Q: What does optB88-vdW//rev-vdW-DF2 give for H2O on Mo(321) (remark: the same calculation in rev-vdW-DF2 missed its lab check on binding energies)?
A: The harmonic free energy of adsorption at 10 Pa (200 °C) is 0.24 eV, the harmonic free energy of adsorption at 10 Pa (300 °C) is 0.45 eV and the harmonic free energy of adsorption at 10 Pa (400 °C) is 0.66 eV.